DFT results

r2SCAN+rVV10 predicts that the neutral nickel vacancy (12-fold site) in Ni3Mg (P-4m2) (24-atom cell) has a D(E) averaged from about 0.4 eV below to about 0.4 eV above EF of 1.132 states/eV per atom.